Compound; Functional; Remark; Result
one molecule of O2 on freestanding holey graphene with one carbon hexagon removed and the 6 C atoms bordering the hole exchanged for N; HSE06-D3(BJ) on r2SCAN+rVV10 geometries; "r2SCAN+rVV10 missed its lab check on the few such cases measured; one such state, which may not be the lowest"; energy relative to the free gas (dissociated and chemisorbed) 0.388 eV
one CO2 molecule on free-standing monolayer h-BN with a four-atom hole (one N and its three neighbours) whose 6 rim atoms are replaced by O; HSE06-D3(BJ) on r2SCAN+rVV10 geometries; "r2SCAN+rVV10 missed its lab check on the few such cases measured; partly strain, at r2SCAN+rVV10's lattice constant"; "energy relative to the free gas (at the transition state for passing through) 0.48 eV; barrier to pass through the sheet from its physisorption well 0.68 eV; barrier from its well within the opening to the highest point of its way through 0.34 eV"